First-principles data

Within DFT-PBEsol, AlGaNSb in Cm, No. 8 (ordered Cm structure with 58% unlike-atom pairs) (remark: doubtful: a label or description may not fit the structure that was computed) is found to have a density of states within about 0.4 eV of the Fermi energy of 0.232 states/eV per atom and a total energy with respect to the Pmc21-ordered phase of 19.01 meV/atom.

Within r2SCAN+D3(BJ)-ATM, ScY3O6 in R3, No. 146 (uniaxial strain ∥ [0001]: -1.6%) is found to have an electron effective mass m* of 0.73 m_e.